First-principles data

am-Ti42Si8N50, nonmagnetic calculation, bond cutoff 0.45 Å above the sum of the covalent radii
functional: DFT (r2SCAN)
remark: a learned potential made the glass
average first-shell coordination of N by Si: 0.48
average first-shell coordination of N by Ti: 4.30
average first-shell coordination of Si by N: 2.90
mean Si-Si coordination number: 0.47
average first-shell coordination of Si by Ti: 4.03
average first-shell coordination of Ti by N: 5.16